DFT results

Formula, Space group, System, Functional, Remark, a_iso(²⁷Al) [MHz], ²⁷Al dipolar hyperfine coupling b (A∥ = a_iso + 2b) [MHz]
α-Al₂O₃, -, "pair made of Si at the Al position and C at the Al position, charge +1, spin 1/2, about C3 symmetry, nucleus: Al with 6 O at 1.80 to 2.14 Å, 3.12 Å from the atom with the most spin, mean of 3 alike", r2SCAN on HSE06 geometries, the isotropic part lacks core polarization, 16.8, 1.50
wurtzite AlN, P63mc, "Ca on Al's site next to Mg on Al's site, charge 0, spin 1, about Cs symmetry, nucleus: Al with 4 N at 1.87 to 1.88 Å, 4.86 Å from the atom with the most spin, mean of 2 alike", HSE06, the ground state is unsure; the isotropic part lacks core polarization, -14.0, 0.47